With DFT-HSE06, we obtain for kesterite-type CZTS (under 8 GPa pressure) an a-axis length of 5.282 angstrom, a c of 10.57 angstrom, a density ρ of 4.950 g/cm³, an avg. NN distance r_NN of 2.269 angstrom, a smallest first-neighbour distance of sulfur of 2.249 angstrom and a longest S bond length in the first coordination shell of 2.371 angstrom. In experiments on Cu2ZnSnS4 (I-4) at ambient pressure, the density is 4.404 g/cm³ (single crystal). In experiments on Cu2ZnSnS4 (tetragonal, I-4) at ambient pressure, a = 5.427 Å.